Calculated properties

According to DFT (r2SCAN), a (001)-oriented scheelite-type NaO4I surface (slab thickness = 5.7 Å) has an ionization energy of 8.64 eV.
At the MACE-MPA-0 (machine-learned potential) level, Na2LiTlTe3 (P4/mmm) shows a shear modulus (Hill average) of 8.23 GPa, a Young's modulus (Hill average) of 22.14 GPa and a highest zone-centre vibration of the computed cell of 178.0 cm⁻¹.
According to PET-OMat-S+D3(BJ) (machine-learned potential), a Te dopant on a Br site (TeBr) in Ti2N2ClBr (No. 25) (1/4 substitution) has a substitution energy of 2.51 eV.
At the DFT-PBEsol level, a thin (100)-oriented layer of Sn2Zn2Ba (t ≈ 7 Å, outermost Ba atoms replaced with Cs) shows a work function of 3.57 eV.
According to DFT-PBE, AuPdTi2 (No. 25) has a density of states within about 0.4 eV of the Fermi level of 1.154 states/eV per atom.
At the HSE06@PBE level, GeSi3O8 (No. 65) shows a calculated widest gap near the Fermi level of 5.937 eV and a calculated gap between filled and empty levels of 5.937 eV.
At the PET-OMat-S (machine-learned potential) level, Zn2Mg2SSeTe2 (No. 6) shows a shear modulus (Hill average) of 18.57 GPa, a Young's modulus (Hill average) of 48.92 GPa, a highest zone-centre vibration of the computed cell of 321.1 cm⁻¹, an energy of mixing from Mg4SSeTe2 and Zn4SSeTe2 in the Pm structure of 23.66 meV/atom, a Poisson's ratio (Hill average) of 0.317 and a longitudinal speed of sound in a polycrystal of 4.098 km/s.
According to DFT (r2SCAN), neutral interstitial N (N_i) in GaScN2 (No. 156) (36-atom simulation cell, with respect to the elemental phases) has a defect formation energy of 2.43 eV.
According to HSE06@PBE, a 2D sheet of GaInSe2 (No. 156) (2L) has an ionization energy of 6.01 eV.
At the DFT-PBE level, a neutral Cr-site vacancy (VCr) in CrNb2B2 (No. 127) (30-atom simulation cell, with respect to the elemental phases) shows a defect formation energy of 2.17 eV.
According to DFT-PBEsol, a (010)-oriented GeSc2Se2Te2 surface (No. 44) (slab thickness = 5.7 Å) has a surface energy of 0.27 J/m2.
According to r2SCAN+D3(BJ), Bi substituting for W in WMoS3Se (P3m1) (1 in 4) has a substitution energy of 6.00 eV.